DFT results

Calculations on In2WO6 in #136 with DFT-r2SCAN yield a one-dimensional r.m.s. amplitude of vibration of indium atoms at 0 K of 0.033 Å, a one-dimensional r.m.s. amplitude of vibration of tungsten atoms at 0 K of 0.027 Å and a one-dimensional r.m.s. amplitude of vibration of oxygen atoms at 0 K of 0.055 Å.

Calculations on LaAg3(CN)6·3H2O in P63/mcm with r2SCAN+rVV10 yield a one-dimensional r.m.s. amplitude of vibration of silver atoms at 0 K of 0.053 Å, a one-dimensional r.m.s. amplitude of vibration of lanthanum atoms at 0 K of 0.036 Å, a one-dimensional r.m.s. amplitude of vibration of carbon atoms at 0 K of 0.075 Å, a one-dimensional r.m.s. amplitude of vibration of oxygen atoms at 0 K of 0.088 Å, a one-dimensional r.m.s. amplitude of vibration of nitrogen atoms at 0 K of 0.079 Å and a one-dimensional r.m.s. amplitude of vibration of hydrogen atoms at 0 K of 0.162 Å.